Computed values

| Formula | Symmetry | Method | Remark | Highest zone-center phonon frequency [cm⁻¹] |
|---|---|---|---|---|
| SrFeCO2 | No. 123 | SevenNet-l3i5 (machine-learned potential) | without LO-TO splitting | 410 |
| NaAg3I4 | No. 215 | GGA-PBE | without LO-TO splitting | 144 |